Computed values

With vdW-DF2, we obtain for PtBa3N (No. 221) an incompressibility of 35 GPa.
With r²SCAN, we obtain for Ga3Mg (No. 221) an incompressibility of 60 GPa.
Calculations on Cd4CsP3 (No. 123) with PET-OMat-S (machine-learned potential) yield an incompressibility of 27 GPa.
Calculations on Cs3RbAuBr3 (Amm2) with PET-OMat-S (machine-learned potential) yield an incompressibility of 10 GPa.
With PBEsol, we obtain for Cd4MgS5 (No. 82) an incompressibility of 60 GPa.
Calculations on MgCoRuTa (No. 216) with PBEsol yield an incompressibility of 203 GPa.
With SevenNet-l3i5 (machine-learned potential), we obtain for Cu2TiSc (No. 51) (remark: doubtful) an incompressibility of 112 GPa.
With HSE06, we obtain for GaScBa (No. 129) an incompressibility of 34 GPa.
Calculations on Al3CoPt2Ti3 (No. 189) with MACE-MPA-0 (machine-learned potential) yield an incompressibility of 157 GPa.
With PET-OMat-S (machine-learned potential), we obtain for NbTaVC3 (No. 44) an incompressibility of 286 GPa.
Calculations on KNaCa2Cl2Br4 (Amm2) with PBEsol yield an incompressibility of 21 GPa.
Calculations on Pb2Pt2Al4CaSr (No. 38) with HSE06 yield an incompressibility of 72 GPa.
With PET-OMAD-S (machine-learned potential), we obtain for SnHfPd6 (No. 225) an incompressibility of 167 GPa.
Calculations on La4PAsSb2 (No. 10) with PET-OMat-S (machine-learned potential) yield an incompressibility of 59 GPa.
Calculations on YClBr2 (No. 12) with rVV10 yield an incompressibility of 12 GPa.
With PBEsol, we obtain for Cu2Lu (No. 227) an incompressibility of 109 GPa.